First-principles data

When EuFCl [P4/nmm] is calculated with PBEsol, the lattice constant a is 4.020 Å and the lattice parameter c is 6.909 Å. When EuFCl (P4/nmm) is measured, a = 4.118 Å (PbFCl type).
We ran PBEsol on MnIrCoAl [F-43m] and found that its lattice constant a is 5.834 Å, its density is 11.14 g/cm3, its mean NN distance is 2.526 Å and its minimum distance between any two atoms is 2.526 Å.
We ran r2SCAN on Zr2Nb2C3 [C2/m] and found that its lattice constant a is 10.97 Å, its b-axis length is 3.273 Å, its lattice parameter c is 5.547 Å, its density is 6.951 g/cm3, its mean NN distance is 2.208 Å and its conventional-cell β is 104.0 deg.
When selenium-site bismuth (site 2 of 3) in Mg2Pb5S4Se3 [Cm] (1 in 9) is calculated with r2SCAN, the lattice constant a is 7.148 Å, the b-axis length is 4.128 Å, the lattice parameter c is 24.37 Å, the avg. dopant–NN distance (6 neighbors) is 3.051 Å and the change in average atomic volume is 1.194 %.
When RhCu5 [Pm] is calculated with r2SCAN, the lattice constant a is 2.609 Å, the b-axis length is 4.207 Å, the lattice parameter c is 6.690 Å, the density is 9.696 g/cm3, the mean NN distance is 2.515 Å and the average bond length from Rh to its 12 closest atoms is 2.587 Å.
We ran r2SCAN on gallium-site cadmium in AgGaSeTe [I212121] (1 in 8) and found that its lattice constant a is 6.069 Å, its b-axis length is 6.256 Å, its lattice parameter c is 11.80 Å, its avg. dopant–NN distance (4 neighbors) is 2.717 Å and its change in average atomic volume is 1.103 %.
When Cs2IrClBr5 [I4mm] is calculated with r2SCAN, the lattice constant a is 7.443 Å, the lattice parameter c is 11.01 Å, the density is 4.863 g/cm3, the mean NN distance is 2.735 Å and the minimum distance between any two atoms is 2.366 Å.
We ran r2SCAN on Co substituting for Ni in Ru5Ni [R32] (1 in 4) and found that its lattice constant a is 4.615 Å, its lattice parameter c is 12.71 Å, its avg. dopant–NN distance (12 neighbors) is 2.629 Å and its change in average atomic volume is -0.140 %.
We ran r2SCAN on Ba substituting for K (8-fold site) in K2As3 [Fmmm] (1 in 12) and found that its lattice constant a is 8.834 Å, its b-axis length is 9.706 Å, its lattice parameter c is 14.79 Å, its avg. dopant–NN distance (8 neighbors) is 3.465 Å and its change in average atomic volume is -0.678 %.
We ran r2SCAN on yttrium-site lanthanum in YRu2CP [C2/c] (1 in 6) and found that its lattice constant a is 3.812 Å, its b-axis length is 10.97 Å, its lattice parameter c is 7.051 Å, its avg. dopant–NN distance (4 neighbors) is 2.716 Å and its change in average atomic volume is 1.212 %.
We ran r2SCAN on Ag3Cu [P4/nmm] and found that its lattice constant a is 2.884 Å, its lattice parameter c is 15.21 Å, its density is 10.16 g/cm3, its mean NN distance is 2.729 Å and its minimum distance between any two atoms is 2.461 Å.
We ran r2SCAN on HfTi2SiO8 [Imm2] and found that its lattice constant a is 6.419 Å, its b-axis length is 6.461 Å and its lattice parameter c is 5.935 Å.